## rock-salt Al₀.₇₅Sc₀.₂₅N with 12.5% of the cations replaced by Zn and 4.17% of the N atoms removed for charge neutrality, zero stress, one Al₃₀Sc₁₂Zn₆N₄₆ special quasirandom structure (SQS)
r2SCAN+rVV10 results
remark: this method missed its lab check
ΔE relative to wurtzite: 109.2 meV per formula unit

## the reaction Mo(OH)* → MoO* + H* on Mo(111)
harmonic transition-state theory on r2SCAN+rVV10//rev-vdW-DF2 results
remark: the same calculation in rev-vdW-DF2 missed its lab check on barriers
log10 of the forward rate constant in s⁻¹ at 200 °C: 3.1
log10 of the forward rate constant in s⁻¹ at 300 °C: 4.8
log10 of the forward rate constant in s⁻¹ at 400 °C: 6.0
log10 of the reverse rate coefficient in s⁻¹ per surface site at 300 °C, for unit coverages of the reacting species: -0.5

## CO adsorbed on Ru(101̄5), simulation cell of 1.35 nm² in the surface plane
rev-vdW-DF2 results
remark: a forced packing, past saturation
work function for an areal density of 17.7 adsorbates per nm²: 6.43 eV
mean atoms-in-molecules (Bader) net charge per adsorbate at 17.7 per square nanometre: -0.27 e

## the W-terminated WC-type WC(0001) / fcc Rh(111) junction, listed from the bottom up, matched at 13:16 surface cells, strained by up to 1.2%, each crystal's close-packed rows turned from the last one's by 14°
PBEsol + Landauer transport results
remark: the same calculation in r2SCAN missed its lab check on sharp joins of pure metals; an idealized interface; a lower structure may exist
specific resistance: 4.59 fΩ m²
average reflection probability for electrons incident from the lower WC: 37.9 %
mean electron reflectivity seen from the upper Rh: 93.6 %
area-normalized Landauer conductance: 0.1432 ×10¹⁵ S/m²

## uncharged aqueous species [VO₂(H₂PO₄)(H₂O)₃], distorted octahedral, singlet, ligand bound by 1 phosphoryl O, protonated at phosphoryl O ×2; ligand, in any protonation state: phosphate
ωB97M-V/SMD//B3LYP-D4 with no outer waters results
highest occupied molecular orbital (HOMO) energy: -10.554 eV
E_LUMO (possibly a diffuse state): -0.092 eV
Gibbs energy of solvation in a continuum solvent: -188.6 kJ/mol
molecular electric dipole moment: 11.71 D

## greenockite (CdS), interstitial Mo atom (Moᵢ)
DD-RSH-CAM results
nearest-neighbour Mo–S distance, charge state +3: 2.57 angstrom
nearest-neighbour Mo–S distance, charge state +2: 2.60 angstrom
nearest-neighbour Mo–S distance, charge state +1: 2.60 angstrom
nearest-neighbour Mo–S distance, charge state 0: 2.45 angstrom

## otherwise adsorbate-free Si(001)-(2×1), reaction SiCl2* → SiCl* + Cl* (decomposition of an adsorbed fragment; the group's Cl moves to a surface Si atom that is two bonds from its site) bridging the two atoms of one dimer (Si and Si), 2.36 nm² slab cell
r2SCAN+rVV10 results
remark: a state with two lone dangling bonds may have a lower, spin-polarized form
ΔZPE of reaction: -0.01 eV

## AlAs (F4̄3m), intrinsic SF on (111), 2% biaxial compressive strain in the plane, periodic repeat of 46 Å
HSE06 on r2SCAN geometries results
remark: not checked against measurements
calculated reference band gap, defect-free bulk: 1.916 eV

## gaseous AsH2(NH2), name: aminoarsine
binary-encounter-Bethe (BEB) theory on Hartree-Fock orbitals with an ωB97M-V threshold results
remark: not checked against measurements
total cross section for ionization by electron impact at 70 eV: 7.19 Å²
total cross section for ionization by electron impact at 100 eV: 6.82 Å²
total cross section for ionization by electron impact at 200 eV: 5.22 Å²
total cross section for ionization by electron impact at 500 eV: 2.98 Å²
total cross section for ionization by electron impact at 1000 eV: 1.78 Å²

## gaseous Si(OH)4⁺, doublet, cation of: tetrahydroxysilane
ωB97X-D3(BJ) results
shortest Si–O bond length (central atom to ligand): 1.580 angstrom
longest Si(center)–O(ligand) distance: 1.685 angstrom
smallest O–Si–O bond angle: 82 °
θ_max(O–Si–O): 124 °

## unmodified copper (111), ordered monolayer of the thiol C6H5F9S (R-SH → RS* + ½ H2, R = 1H,1H,2H,2H-perfluorohexyl)
optB88-vdW on rev-vdW-DF2 geometries results
remark: not checked against measurements; without the metal adatoms that real thiolates bind; a small difference, which magnifies errors
ΔE per added molecule (2.60 → 3.04 molecules/nm², ΔE < 0 favorable): -3.0 eV
ΔE per added molecule (3.04 → 3.64 molecules/nm², ΔE < 0 favorable): -1.6 eV

## amorphous Ga-Zn mixed oxide with a molar Ga-to-Zn ratio of 5:1, O atom (bonded to 3 Ga; 2.83 Å from the defect) at interstitial H (charge -1; as a hydroxyl; nearest metals Ga at 2.3 Å, Zn at 2.4 Å, Ga at 2.5 Å, Ga at 2.6 Å and Ga at 2.7 Å)
r²SCAN results
remark: such values missed their lab check; a learned potential made the glass; metals trap two of the electrons, and in HSE06 such forms are almost never as stable as charge +1; includes a lasting rearrangement of the glass
C_Q (e²qQ/h) of ¹⁷O: 5.03 MHz
quadrupole asymmetry parameter η: 0.83